Simulation summary

cubic yttrium oxide (space group Ia-3), Cu$_{Y}$ center, lowest-energy configuration for each charge state by DFT-r2SCAN (remark: not checked against measurements) -> E(1-/2-) - E$_{VBM}$ 2.69 eV, pressure coefficient of the energy separation from the VBM up to the (-1/-2) level 49 meV/GPa, pressure coefficient of the energy separation from the (-1/-2) level up to the CBM -22 meV/GPa
TiCl$_2$(ads) → TiCl(ads) + Cl(ads) on C54-TiSi$_2$(131) (Si/Ti termination, a < b < c) by r2SCAN+rVV10//rev-vdW-DF2 (remark: this method puts whole depositions too far uphill) -> reaction energy for separately adsorbed reactants and products 0.92 eV
dissociation of TiFCl$_2$ into TiFCl and Cl in the gas phase by r2SCAN-D4//ωB97X-D3(BJ) (remark: not checked against measurements) -> ΔE$_{diss}$(0 K) 4.84 eV
a-SiO$_2$ slab with 4.1 surface OH per nm², reaction [CH2O3S]H* + RuO4 → [CH2O3S]ORuO2(OH)* at a full inhibitor layer of methanesulfonic acid (bound by MeSO3H + OH* → CH3SO3* + H2O; 3.4 per nm²), supercell area of 1.45 nm² by HSE06-D3(BJ)//r2SCAN+rVV10 (remark: not checked against measurements; one patch of a glass that a learned potential made; the slab has a lower form) -> reaction energy to the adsorbed products, relative to the separated reactants -1.91 eV
one Mo atom on a free-standing 1H-MoS$_2$ sheet with an O impurity on one S site of the upper surface by HSE06+rVV10 on r2SCAN+rVV10 geometries (remark: the same calculation in r2SCAN+rVV10 missed its lab check) -> maximum binding energy over all sites, relative to the free atom (positive = bound) 2.59 eV, E$_{TS}$ (through-sheet penetration, free atom = 0) 0.40 eV, ΔE at the most stable site, relative to an adatom on the defect-free sheet -1.38 eV, energy difference between the penetration transition state and an adatom on the pristine sheet, positive if the transition state is higher 1.61 eV
two-atom system of uncharged Na and Se in free space, sign convention: + for a positive Se end, state: lowest found by scalar-relativistic r2SCAN -> permanent dipole moment (PDM) at R = 0.5 Å 0.05 D, permanent dipole moment (PDM) at R = 0.6 Å -0.70 D, permanent dipole moment (PDM) at R = 0.7 Å -0.52 D, permanent dipole moment (PDM) at R = 0.8 Å -0.87 D, permanent dipole moment (PDM) at R = 0.9 Å -1.23 D, permanent dipole moment (PDM) at R = 1 Å -1.52 D
Be-doped zincblende Al$_{0.75}$Sc$_{0.25}$N (12.5% cation substitution) with charge-compensating vacancies on 4.17% of the N sites, zero pressure, one Al$_{30}$Sc$_{12}$Be$_6$N$_{46}$ SQS by r2SCAN+rVV10 -> effective coordination number (ECN) of Al 3.9, average first-shell bond length of Al 1.897 Å, effective coordination number (ECN) of Sc 3.9, average first-shell bond length of Sc 2.066 Å, effective coordination number (ECN) of Be 3.1, average first-shell bond length of Be 1.720 Å
HfSiO4 (space group I41/amd), P on Si's site next to a vacancy of Hf, charge -1, C1 symmetry, local vibrational mode: the 2nd highest of 2 found about its light atoms, in a phonon gap by DFT-r2SCAN (remark: its lab check passed, but had no case like this; further local modes may be missing; may lie within the host's longitudinal optical band) -> ν$_{harm}$(¹⁸O) − ν$_{harm}$(¹⁶O) for isotopic substitution of the defect O -14.2 1/cm
amorphous TiO2 with 4.1 OH per nm², reaction [C6H6N]* + MoO2Cl2 → Cl* + [C6H6N]MoO2Cl at a full inhibitor layer of aniline (bound by aniline + OH* → C6H6N* + H2O; 2.7 per nm²), less one molecule per cell,, 1.46 nm² cell, gas at 10 Pa by transition-state theory on rev-vdW-DF2//r2SCAN+rVV10 (remark: not checked against measurements; one patch of a glass that a learned potential made; the separated products may be too high; with estimated vibrations) -> −k$_B$ d ln k$_{des}$/d(1/T) of the gaseous product at 400 °C 0.78 eV, log10 of the desorption rate constant of the gaseous product in s⁻¹ at 400 °C 13.0
gaseous YCl2(SH), name: dichloro(sulfanyl)yttrium by binary-encounter-Bethe (BEB) theory on Hartree-Fock orbitals with an ωB97M-V threshold (remark: not checked against measurements; Hartree-Fock's electronic state may differ from DFT's) -> total EI cross section (12 eV) 0.464 Å², total EI cross section (15 eV) 2.47 Å², total EI cross section (20 eV) 6.19 Å², total EI cross section (30 eV) 10.5 Å², total EI cross section (50 eV) 13.6 Å², total EI cross section (70 eV) 14.0 Å²
pristine W(110), reaction Mo(cht)(CO)3 → C10H7MoO3* + H* (by C-H scission; Mo(cht)(CO)3 = tricarbonyl(cycloheptatriene)molybdenum) at a full inhibitor layer of bis(dimethylamino)dimethylsilane (bound by SiMe2(NMe2)2 → SiC4H12N* + C2H6N*; 1.3 per nm²), less one molecule per cell,, at a gas pressure of 10 Pa, in a 1.48 nm² simulation cell by transition-state theory on r2SCAN+rVV10 (remark: not checked against measurements; with estimated vibrations) -> Arrhenius activation energy E$_a$ with the adsorbed state as initial state, T = 250 °C 0.69 eV, log10 of the pre-exponential factor for the reaction from the adsorbed state in s⁻¹ at 250 °C 13.1, log10 of the rate constant from the adsorbed state in s⁻¹ at 250 °C 6.4, common logarithm of the rate coefficient for the reverse process (per second) at 250 °C 4.6, log10 of the reactive uptake coefficient at 250 °C 0.0
clean TiN(100) with adsorbed SiH$_4$, molecular adsorption, coverage 0.86 nm⁻² by RPBE (remark: the same calculation in r2SCAN+rVV10 missed its lab check) -> adsorption energy (negative if bound) 0.09 eV
clean Si(100)-p(2×2) with buckled dimers, C atom (bonded to 3 H and N; C-N 1.48 Å; one of 5 alike) of intact adsorbed HfCp(NMe2)3, surface coverage 0.85 nm⁻² by r2SCAN+rVV10 (remark: partly dissociated, with a bond stretched by over 18%) -> minimum C–H bond length 1.09 Å, largest bond length d(C–H) 1.10 Å, height h above the top non-H atom of the adsorbate-free slab 1.5 Å
gas-phase elimination of the CF$_3$⁻ anion from Mo(CF$_3$)Cl$_5$⁻ to leave MoCl$_5$ by ωB97M-V//ωB97X-D3(BJ) (remark: not checked against measurements; far from the other functionals) -> reaction energy for dissociation at 0 K 3.25 eV
cyclo[C(CH(CH$_3$)$_2$)CH$_2$CH$_2$CH(CH$_3$)CH$_2$CH$_2$]* → cyclo[C(CH(CH$_3$)$_2$)CH$_2$CH$_2$CH(CH$_3$)CH$_2$CH]* + H* on Ru(10-11) by r2SCAN+rVV10//rev-vdW-DF2 (remark: the same calculation in rev-vdW-DF2 missed its lab check) -> activation barrier relative to the adsorbed reactant 0.08 eV
wurtzite CdS (space group P63mc), B on Cd's site by DD-RSH-CAM (remark: this method missed its lab check) -> maximum stable charge state, q$_{max}$ 1 e, lowest stable charge state q 0.00 e
a 6-atom Bi cluster on Ta(110), lowest flat-lying form by r2SCAN+rVV10 -> minimum Bi-Bi interatomic distance in the cluster 3.19 Å, shortest distance to a surface Ta atom 2.82 Å, net Bader charge of the cluster -2.19 e, Hirshfeld-partitioned net spin moment on the supported cluster 0.0 Bohr magnetons, adhesion energy relative to the free cluster frozen in its supported geometry (positive = bound) 18.90 eV
ZrO$_2$/SiO$_2$/(001) Si heterostructure, Zr atom (bonded to 5 O at 1.90 to 2.21 Å; 2.8 Å into the amorphous ZrO2 from the SiO2/ZrO2 interface nearest the channel's lower face) in a stack by DFT-HSE06 (remark: one small model of the interface) -> IAO partial charge on Zr in the ground state 1.64 e
B1 MgO, I4/mmm phase, (001) film, biaxial strain of +2% by DD-PBE0 on r2SCAN+rVV10 geometries (remark: not checked against measurements) -> calculated bandgap 7.72 eV
amorphous indium gallium zinc oxide with an atomic ratio of In:Ga:Zn = 1:3:2, Zn atom (neighbours O at 1.91, 1.93, 1.99 and 2.00 Å; nearest metal Zn at 2.74 Å; 4.83 Å from the defect) at an O vacancy (charge +1; the missing O was bonded to 2 Ga and 1 Zn; nearest metals Ga at 1.6 Å, Ga at 1.9 Å, Zn at 2.1 Å, Zn at 3.8 Å and Ga at 3.8 Å) by DFT-r2SCAN (remark: a learned potential made the glass; this form is never the stable one in HSE06) -> local s spin magnetization inside the PAW sphere 0.003 electrons, p-electron spin moment of the atom within its PAW sphere 0.002 electrons, d-orbital spin population in the atom's PAW sphere 0.001 electrons
amorphous indium gallium zinc oxide with an atomic ratio of In:Ga:Zn = 1:1:2, O atom (bonded to 2 In and 2 Zn; 3.64 Å from the defect) at an O vacancy holding one H (charge +1; as H on metal; the missing O was bonded to 1 In and 3 Zn; nearest metals Zn at 1.8 Å, In at 2.1 Å, Zn at 2.3 Å, Zn at 2.5 Å and Zn at 3.6 Å) by DFT-r2SCAN (remark: not checked against measurements; a learned potential made the glass; without the cell's charged background, about 0.2 eV higher per unit of positive charge; with the core hole its sign may differ) -> initial-state oxygen 1s core-electron binding energy minus its mean value in the film without defects 0.64 eV, O 1s BE shift (initial state only, same atom, defective minus pristine) 0.14 eV
amorphous indium gallium zinc oxide with an atomic ratio of In:Ga:Zn = 3:2:1, O atom (neighbours Zn at 1.96 Å (which has 4 O), In at 1.99 Å (4 O), In at 2.07 Å (5 O)), pristine, quenched model 2 by DFT-r2SCAN (remark: not checked against measurements; a learned potential made the glass) -> initial-state oxygen 1s core-electron binding energy minus its mean value in the film without defects 0.03 eV
NH2NH adsorbed on Ir(111) precovered with 1.9 (MeCp) per nm², 1.61 nm² cell by RPBE//rev-vdW-DF2 (remark: the same calculation in rev-vdW-DF2 missed its lab check on clean surfaces) -> formation energy w.r.t. NH$_3$(g) + H$_2$(g) 2.07 eV
Nd2CuO4-type La$_2$PdO$_4$, DFT-r2SCAN optimised crystal structure by r2SCAN + Boltzmann transport with a constant mean free path (remark: this method missed its lab check; it has a gap, or nearly one, in some functional, so may be no metal; the mean Hall coefficient's sign depends on the scattering that is assumed; may not be converged; so anisotropic that a polycrystal's value can lie far from the mean; numerically unsure, as it hardly conducts in one direction) -> ordinary Hall effect (OHE) coefficient in a weak a-axis magnetic field at 295 K (negative for electrons) 39.0 ×10⁻¹⁰ m³/C, ordinary Hall coefficient R$_0$ in the low-field limit (T = 295 K, H ∥ c, negative for electrons) 3.49 ×10⁻¹⁰ m³/C, low-field ordinary Hall constant at 295 K, averaged over field directions (positive if hole-like) 27.2 ×10⁻¹⁰ m³/C